DFT results

tetragonal AgBHg2Se4(100) (I-4), 8.6 Å thick by LDA (remark: doubtful: it includes the strain energy of another functional's geometry) => surface energy σ 0.48 J m-2
RuIr5 (P4/mmm), (110) surface, 7.6 Å film by PBEsol => surface energy σ 3.41 J m-2
orthorhombic B2Ir2Y(010) (Fddd), 4.6 Å thick by r2SCAN+SOC (remark: doubtful: it includes the strain energy of another functional's geometry) => surface energy σ 1.98 J m-2
Y2HfGa2 (P4/mbm), (100) surface, 18.2 Å film by PBEsol => surface energy σ 1.74 J m-2